Simulation summary

## V2MnCoAs2 (R3m)
MACE-MPA-0 (machine-learned potential) results
remark: without LO-TO splitting
maximum zone-center phonon frequency (no LO-TO splitting): 261 cm^-1

## cubic Al2Mg (No. 227), -0.75% biaxial strain parallel to (001)
MACE-MPA-0 (machine-learned potential) results
remark: without LO-TO splitting
maximum zone-center phonon frequency (no LO-TO splitting): 310 cm^-1

## monoclinic TiSi2O6 (No. 5), -1% biaxial strain parallel to (100)
DFT-PBEsol results
remark: without LO-TO splitting
maximum zone-center phonon frequency (no LO-TO splitting): 1084 cm^-1

## CoFeN2 (P-4m2), +0.8% biaxial strain in the (001) plane
DFT-PBE results
remark: without LO-TO splitting
maximum zone-center phonon frequency (no LO-TO splitting): 646 cm^-1